DFT results

When Cs4BiAsSb4 (space group Fmm2) is calculated with PET-MAD-S 1.6 (machine-learned potential), the atomic volume is 49 Å3/atom.
We ran MACE-MPA-0+D3(BJ) (machine-learned potential) on ZrTiSe4Br4 (space group C2, monoclinic) (in the ZrTiS4Br4 lattice) (remark: without LO-TO splitting) and found that its highest Γ-point phonon frequency is 299 cm⁻¹.
We ran r2SCAN+D3(BJ) on HfSSe (space group P3m1, trigonal) (-1% (0001) biaxial strain) and found that its a is 3.654 angstrom, its length of lattice vector c is 24.29 angstrom, its theoretical density is 6.850 g/cc, its average nearest-neighbor distance is 2.585 angstrom, its minimum first-shell distance around S is 2.533 angstrom and its longest S bond length in the first coordination shell is 2.546 angstrom.
When GaAl4N5 (space group Immm) is calculated with PBEsol, the speed of sound (shear waves, polycrystal) is 6.546 km/s and the Debye temperature from elastic constants is 1052 K.